| Crystal | Symmetry | Functional | Shear modulus [GPa] | Young's modulus [GPa] |
|---|---|---|---|---|
| orthorhombic AuTaTiB | Cmcm, no. 63 | r2SCAN | 123 | 309 |
| NaLiTa4Te3 | Cmcm | r2SCAN | 18 | 48 |
| orthorhombic Al2ZnP2S | Pca21, no. 29 | r2SCAN | 45 | 114 |
| YCu8 | Immm | r2SCAN | 46 | 123 |